| compound | case | theory | remark | domain wall (DW) width (shear type, Frenkel-Kontorova estimate) [nm] |
|---|---|---|---|---|
| 2L MoSe2 (R-type, AbA BcB → AbA CaC sliding) | under a vertical pressure of 2 GPa, sites lettered from the bottom, anions in capitals | LDA | the same calculation in r2SCAN+rVV10 missed its lab check | 2.62 |